DFT results

Q: What does DFT (PBEsol) give for BeZnGe2N4 in I-4, no. 82?
A: The elastic constant C13 is 144.6 GPa, the elastic constant C33 is 300.3 GPa, the elastic constant C44 is 163.4 GPa, the Poisson's ratio (Hill average) is 0.244, the longitudinal speed of sound in a polycrystal is 7.872 km/s and the transverse speed of sound in a polycrystal is 4.580 km/s.

Task: estimate the HISS+SOC result for HgBe2S2Se in R3m.
Answer: elastic constant C13 46.21 GPa, elastic constant C33 206.8 GPa, elastic constant C44 36.41 GPa, Poisson's ratio (Hill average) 0.278, longitudinal speed of sound in a polycrystal 4.898 km/s and transverse speed of sound in a polycrystal 2.714 km/s

Task: estimate the DFT (PBEsol) result for FeCuZn6 in P4/mmm, no. 123 (remark: not the ground state).
Answer: elastic constant C13 110.9 GPa, elastic constant C33 160.4 GPa, elastic constant C44 66.19 GPa, largest spin moment on one atom 1.884 μB, Poisson's ratio (Hill average) 0.339 and longitudinal speed of sound in a polycrystal 4.684 km/s

Task: estimate the HSE06 hybrid DFT result for chalcopyrite zinc silicon nitride.
Answer: elastic constant C13 171.5 GPa, elastic constant C33 309.2 GPa, elastic constant C44 185.5 GPa, Poisson's ratio (Hill average) 0.252, longitudinal speed of sound in a polycrystal 8.876 km/s and transverse speed of sound in a polycrystal 5.111 km/s

Q: What does r2SCAN meta-GGA give for CaMg2P2 in P-3m1, no. 164?
A: The elastic constant C13 is 29.19 GPa, the elastic constant C33 is 107.8 GPa, the elastic constant C44 is 49.92 GPa, the Poisson's ratio (Hill average) is 0.201, the longitudinal speed of sound in a polycrystal is 7.295 km/s and the transverse speed of sound in a polycrystal is 4.462 km/s.

Q: What does optB86b-vdW give for Ti2Rh2BiAs in P-4m2?
A: The elastic constant C13 is 118.3 GPa, the elastic constant C33 is 202.3 GPa, the elastic constant C44 is 49.89 GPa, the Poisson's ratio (Hill average) is 0.353, the longitudinal speed of sound in a polycrystal is 4.890 km/s and the transverse speed of sound in a polycrystal is 2.330 km/s.

Task: estimate the DFT (PBEsol) result for Al2TeSe4 in I4/m, no. 87.
Answer: elastic constant C13 12.22 GPa, elastic constant C33 89.13 GPa, elastic constant C44 19.68 GPa, Poisson's ratio (Hill average) 0.149, longitudinal speed of sound in a polycrystal 3.367 km/s and transverse speed of sound in a polycrystal 2.163 km/s

Q: What does DFT (PBEsol) give for ZnGeTeO6 in P312?
A: The elastic constant C13 is 72.21 GPa, the elastic constant C33 is 179.8 GPa, the elastic constant C44 is 40.47 GPa, the Poisson's ratio (Hill average) is 0.316, the longitudinal speed of sound in a polycrystal is 6.051 km/s and the transverse speed of sound in a polycrystal is 3.136 km/s.

Task: estimate the r2SCAN meta-GGA result for Ge2ZnS2Te in P3m1 (remark: doubtful: it relaxed to a cell whose proportions differ from the given one's by over 8%).
Answer: elastic constant C13 10.67 GPa, elastic constant C33 8.32 GPa, elastic constant C44 3.92 GPa, Poisson's ratio (Hill average) 0.292, longitudinal speed of sound in a polycrystal 2.791 km/s and transverse speed of sound in a polycrystal 1.512 km/s

Q: What does DFT (PBEsol) give for MgCdZn2Te4 in P-42m, no. 111?
A: The elastic constant C13 is 36.68 GPa, the elastic constant C33 is 61.41 GPa, the elastic constant C44 is 22.51 GPa, the Poisson's ratio (Hill average) is 0.327, the longitudinal speed of sound in a polycrystal is 3.560 km/s and the transverse speed of sound in a polycrystal is 1.803 km/s.

Task: estimate the HISS+SOC result for Na2LiInI4 in I4/mmm.
Answer: elastic constant C13 8.54 GPa, elastic constant C33 39.85 GPa, elastic constant C44 6.39 GPa, Poisson's ratio (Hill average) 0.286, longitudinal speed of sound in a polycrystal 2.639 km/s and transverse speed of sound in a polycrystal 1.444 km/s

Task: estimate the HSE06 hybrid DFT result for Sc2N in R-3m.
Answer: elastic constant C13 30.32 GPa, elastic constant C33 209.2 GPa, elastic constant C44 32.65 GPa, Poisson's ratio (Hill average) 0.267, longitudinal speed of sound in a polycrystal 7.211 km/s and transverse speed of sound in a polycrystal 4.066 km/s

Task: estimate the DFT (PBEsol) result for La2PTe in P4/mmm, no. 123.
Answer: elastic constant C13 17.34 GPa, elastic constant C33 180.6 GPa, elastic constant C44 21.22 GPa, Drude plasma energy (mean over directions) 4.059 eV, Drude plasma energy (in the basal plane) 4.090 eV and Drude plasma energy (along c) 3.997 eV

Task: estimate the rVV10 result for CeOHI in R-3m, no. 166.
Answer: elastic constant C13 16.47 GPa, elastic constant C33 51.90 GPa, elastic constant C44 9.05 GPa and Poisson's ratio (Hill average) 0.277

Task: estimate the DFT (PBEsol) result for hafnium germanate in I41/amd, no. 141.
Answer: elastic constant C13 143.9 GPa, elastic constant C33 463.9 GPa, elastic constant C44 92.22 GPa, Poisson's ratio (Hill average) 0.315, longitudinal speed of sound in a polycrystal 6.686 km/s and transverse speed of sound in a polycrystal 3.475 km/s

Q: What does DFT (PBEsol) give for V2AuC in R-3m, no. 166?
A: The elastic constant C13 is 139.8 GPa, the elastic constant C33 is 370.2 GPa, the elastic constant C44 is 97.50 GPa, the Drude plasma energy (mean over directions) is 4.277 eV, the Drude plasma energy (in the basal plane) is 4.625 eV and the Drude plasma energy (along c) is 3.479 eV.